Q: What does PBEsol give for tetragonal CaGaAlTe₄ (P4/nbm)?
A: The formation energy is -0.71 eV per atom.